Simulation summary

Compound, Case, Functional, Remark, Result
surface reaction SiCl₂I* → SiClI* + Cl* on the Si-terminated IrSi(011) surface (axes b < a < c), -, optB88-vdW//rev-vdW-DF2, not checked against measurements, reaction energy at infinite separation of the adsorbed species -0.67 eV
reaction Cu(P(CH3)3)(Cp)* + H* → Cu(P(CH3)3)* + CpH* on Al-terminated θ-CuAl2(001), -, r2SCAN+rVV10//rev-vdW-DF2, this method puts whole depositions too far uphill, reaction energy at infinite separation of the adsorbed species -1.59 eV
amorphous HfO2 with 6.7 OH per nm², "reaction [I]* + HfCp(NMe2)3 → NMe2* + [I]Hf(C5H5)(NMe2)2 (HfCp(NMe2)3 = (cyclopentadienyl)tris(dimethylamido)hafnium) at a full inhibitor layer of iodoethane (bound by EtI → C2H5* + I*; 1.7 per nm²), 1.19 nm² cell", HSE06-D3(BJ)//r2SCAN+rVV10, not checked against measurements; one patch of a glass that a learned potential made; other bonds change too, ΔE_rxn (separated reactants → separated products) -0.76 eV
clean Mo(110), "reaction MoO2Cl2 → MoO2Cl* + Cl* at a full inhibitor layer of CF3COOH (bound by CF3COOH → C2OF3* + O* + ½ H2; 3.9 per nm²), less one molecule per cell,, simulation cell cross-section 1.54 nm²", optB88-vdW//r2SCAN+rVV10, not checked against measurements, adsorbed-product state energy with respect to the isolated reactants -1.48 eV
surface reaction SiH₂N(C(CH₃)(NCH(CH₃)₂))(CH(CH₃)₂)(ads) → SiHN(C(CH₃)(NCH(CH₃)₂))(CH(CH₃)₂)(ads) + H(ads) on CoSi₂(111) (Si termination), -, optB88-vdW//rev-vdW-DF2, not checked against measurements, reaction energy at infinite separation of the adsorbed species -0.01 eV
organosilica glass (SiCOH) with Si:CH3 = 3:2 (model composition Si₂₇C₁₈O₄₅H₅₄), "reaction Si-CH3 + NH3 → Si-NH2 + CH4 of one molecule with one Si-CH3 bond, avg. over 3 typical bond sites", rev-vdW-DF2 on r2SCAN+rVV10 geometries, the same calculation in r2SCAN+rVV10 missed its lab check on reaction energies; the glass is a bond-switching model, overall reaction energy from the separated molecule and glass to the reacted glass and gaseous by-product (negative if exothermic) -0.67 eV
dissociation of adsorbed Co(CH₃CH(CH₃)NCHCNCH(CH₃)CH₃) into adsorbed Co and adsorbed CH₃CH(CH₃)NCHCNCH(CH₃)CH₃ on Co/Si-terminated CoSi(100), -, optB88-vdW//rev-vdW-DF2, this method puts whole depositions too far uphill, reaction energy at infinite separation of the adsorbed species 0.55 eV
surface reaction Ti(HI)NI_ads → TiNI_ads + HI_ads at the N/Ti-terminated (100) surface of TiN, -, r2SCAN+rVV10//rev-vdW-DF2, this method puts whole depositions too far uphill, reaction energy at infinite separation of the adsorbed species 0.32 eV
low-k organosilicate glass (SiCOH) with a 1:3 CH3:Si ratio (Si₃₀C₁₀O₅₅H₃₀ supercell), "reaction Si-O + HF → Si-F + H-O of one molecule with one Si-O bond, breaking one 1.63 Å bond, chosen for its low saddle-point energy, between an attacked Si with 4 O ligands and a leaving O linking 2 Si at an angle of 127°", r2SCAN+rVV10, this method missed its lab check on reaction energies; the glass is a bond-switching model, "Δ_rE relative to the infinitely separated molecule and glass, negative if exoergic -0.62 eV"
reaction TiCpCl2* → TiCl2* + (Cp)* on Al-terminated γ-TiAl(110), -, rev-vdW-DF2, this method puts whole depositions too far uphill, reaction energy at infinite separation of the adsorbed species 0.85 eV
splitting of surface-bound AlH₃(N(CH₃)₃) into surface-bound AlH₃ and N(CH₃)₃ fragments on the (111) face of nickel, -, optB88-vdW//rev-vdW-DF2, this method puts whole depositions too far uphill, reaction energy at infinite separation of the adsorbed species 0.70 eV
surface reaction cyclo[C(CHCH)CHCHCHCH]* → cyclo[C(CHC)CHCHCHCH]* + H* over the Al-terminated (100) plane of RuAl, -, r2SCAN+rVV10//rev-vdW-DF2, not checked against measurements, reaction energy at infinite separation of the adsorbed species 0.87 eV
reaction Pt(MeCp)(CH3)3* → Pt(cyclo[C(CH2)CHCHCHCH])(CH3)3* + H* on Si-terminated PtSi(011) (axes b < a < c), -, RPBE//rev-vdW-DF2, this method puts whole depositions too far uphill; a pose with a barely broken bond is lower, reaction energy at infinite separation of the adsorbed species -0.75 eV
surface decomposition of SiI₃CH₃* to SiI₂CH₃* + I* on the Si termination of NbSi₂(101̄2), -, optB88-vdW//rev-vdW-DF2, "not checked against measurements; an adsorbed state has a lower form, perhaps behind a barrier", reaction energy at infinite separation of the adsorbed species -1.36 eV
*CF₂C(O)CC(CF₃)O → *CF₃C(O)CC(CF)O + *F over Cu(111), -, rev-vdW-DF2, not checked against measurements, reaction energy at infinite separation of the adsorbed species 0.03 eV
COH* ⟶ OH* + C* dissociation on the Si-terminated (111) facet of TiSi₂ (C54 phase), -, r2SCAN+rVV10//rev-vdW-DF2, not checked against measurements; the surface itself rearranges, reaction energy at infinite separation of the adsorbed species -1.68 eV